Q: What does r2SCAN+rVV10 give for a full inhibitor layer of 2,2,6,6-tetramethyl-3,5-heptanedione (enol) (bound by Hthd + OH* → C11H19O2* + H2O) on non-crystalline SiO2 with 4.1 surface OH groups per square nanometer (1.45 nm² slab cell, inhibitor loading 1.4 molecules/nm²) (remark: one patch of a glass that a learned potential made; the full layer is unfavourable at 200 °C and 100 Pa; the slab has a lower form)?
A: The mean O–Si bond distance between adsorbate and surface is 1.77 angstrom, the mean Bader (QTAIM) charge of a molecule's largest adsorbed fragment is -0.81 e and the change in the cell's dipole moment from the uninhibited surface (positive if its positive end points outward) is 1.01 e Å.

Q: What does r2SCAN+rVV10 give for a full inhibitor layer of octylphosphonic acid (bound by OctPO3H2 + NH2* → PC8H18O3* + NH3) on amorphous Si3N4 with 4.3 NH2 and 4.3 NH per nm² (1.16 nm² cell, 4.3 molecules per nm²) (remark: one patch of a glass that a learned potential made; some protons have moved; the slab has a lower form)?
A: The mean O–Si bond distance between adsorbate and surface is 1.64 angstrom, the mean Bader (QTAIM) charge of a molecule's largest adsorbed fragment is -1.02 e and the change in the cell's dipole moment from the uninhibited surface (positive if its positive end points outward) is -0.98 e Å.